Computed values

r2SCAN run on SrCa5Mg3 in P6_3/mcm finished: optical dielectric constant (real part, 633 nm) = -7.6, imaginary dielectric function ε_2(633 nm) = 3.7
r2SCAN+U+rVV10 run on dittmarite-type NH4CoPO4·H2O finished: H–O nearest-neighbor distance = 0.98 Å, N–H nearest-neighbor distance = 1.03 Å, P–O nearest-neighbor distance = 1.52 Å, Co–O nearest-neighbor distance = 2.05 Å
r2SCAN run on Ag2Sb3S6 in C2/m finished: band center ε_3p − E_F of occupied S states = -3.38 eV
r2SCAN+U run on Zn3Fe2(SeO3)6 in P2_1/c finished: hole effective mass at 18 degrees from the direction perpendicular to the ab plane = 2.9 m0, hole eff. mass (18° from a) = 7.2 m0, b-axis hole effective mass = 9.1 m0
r2SCAN run on PdPtCuZn in F-43m finished: optical dielectric constant (real part, 633 nm) = -7.3, imaginary dielectric function ε_2(633 nm) = 19
r2SCAN+rVV10 run on CsTbS2 in R-3m finished: elastic constant C11 = 88.7 GPa, elastic constant C12 = 24.3 GPa, elastic constant C13 = 27.3 GPa, elastic constant C33 = 94.7 GPa, elastic constant C44 = 28.2 GPa, elastic constant C14 = 10.9 GPa
r2SCAN run on CuMgF6 in P312 finished: copper 3d occupation number per atom = 8.5, band center ε_3d − E_VBM of occupied Cu states = -4.29 eV, fluorine 2p occupation number per atom = 5.6, band center ε_2p − E_VBM of occupied F states = -2.11 eV
r2SCAN run on PuRuSb in P-62m finished: net spin moment with SOC = 4.34 μB per formula unit
r2SCAN run on Sc2MgHf2 in P-3m1 finished: R at λ = 450 nm = 60 %, R at λ = 550 nm = 54 %, R at λ = 633 nm = 55 %, R at λ = 650 nm = 54 %
r2SCAN run on Cs3RbRu2O8 in P-3m1 finished: electron effective mass in the ab plane = 14 m0
r2SCAN run on TaV3Ga2C2 in P3m1 finished: atomic volume = 12 Å^3/atom
r2SCAN+rVV10 run on Ra2AgBr6 in P21/c finished: depth of the opposite-spin VBM below the overall VBM = 0.24 eV, energy of the other spin channel's band edge above the conduction band minimum = 3.69 eV
r2SCAN+rVV10 run on C4H10ClNO in P-1 finished: H–N nearest-neighbor distance = 1.04 Å, C–H nearest-neighbor distance = 1.09 Å, C–O nearest-neighbor distance = 1.41 Å, H–Cl nearest-neighbor distance = 2.02 Å
r2SCAN run on Y5Sc in P-62m finished: mean net atomic charge of Y from Bader analysis = 0.21 e, mean net atomic charge of Sc from Bader analysis = -0.54 e
r2SCAN+U shifted to the HSE06 gap run on Ca2CrNb2O8 in P-1 finished: n(0) = 2.11, high-frequency dielectric constant = 4.47, n(589 nm) = 2.20, long-wavelength Δn = 0.101, double refraction for 589 nm light = 0.117, constringence = 14
r2SCAN run on Co6Ga5 in C2/m finished: first-neighbor distance r(Co–Co) = 2.39 Å, Co–Ga nearest-neighbor distance = 2.40 Å
r2SCAN+rVV10 run on Rb2VSeS2 in C2/m finished: rubidium 4p occupation number per atom = 6.0, band center ε_4p − E_VBM of occupied Rb states = -11.12 eV, vanadium 3d occupation number per atom = 3.8, band center ε_3d − E_VBM of occupied V states = -2.55 eV, selenium 4p occupation number per atom = 4.9, band center ε_4p − E_VBM of occupied Se states = -2.13 eV
r2SCAN run on Cr5Te2Se6 in C2/m finished: magnetic polarization J = 0.58 T, P(E_F) = 76 %
r2SCAN+rVV10 run on Ca4La2Sb3O2 in I4/mmm finished: elastic constant C11 = 101 GPa, elastic constant C12 = 50.0 GPa, elastic constant C13 = 26.9 GPa, elastic constant C33 = 128 GPa, elastic constant C44 = 30.1 GPa, elastic constant C66 = 62.0 GPa
r2SCAN+U run on K3FeTe2O9 in P-3m1 finished: average Bader volume of K = 15.1 Å³, average Bader volume of Fe = 7.6 Å³, average Bader volume of Te = 8.6 Å³, average Bader volume of O = 12.6 Å³
r2SCAN shifted to the HSE06 gap+SOC run on K6U5O15(AsO4)2 in P21/c finished: photon energy hν at the 1 per micron onset of direct absorption = 3.55 eV, theoretical blueshift of the absorption onset from the bandgap = 0.11 eV, photon energy hν at the 10 per micron onset of direct absorption = 4.31 eV, α_direct at λ = 589 nm = 0.00 per μm, limiting efficiency of a 0.5-micrometre-thick solar cell based on the direct absorption spectrum = 1.0 %
r2SCAN run on Mg2Ir3PdSi4 in P-4m2 finished: atomic volume = 16 Å^3/atom
r2SCAN run on Na2BaThF8 in C2 finished: m_e* (6° from [10−1]) = 0.66 m0, electron effective mass along b = 0.77 m0, m_e* (15° from [101]) = 0.83 m0
r2SCAN run on ZrCuAg2 in Pmm2 finished: optical dielectric constant (real part, 633 nm) = -12, imaginary dielectric function ε_2(633 nm) = 17